evGW0@r2SCAN run on K4CdCl6 in R-3c finished: calculated band gap = 7.22 eV
rev-vdW-DF2 run on MoSeTe in P1, No. 1 finished: calculated band gap = 0.00 eV
LDA+U run on In2MnS2Se2 in C2, No. 5, spin spiral with a rotation angle of 120° finished: calculated band gap = 0.95 eV
HSE06 run on Mg4Nb2O9 in P63/m finished: calculated band gap = 5.67 eV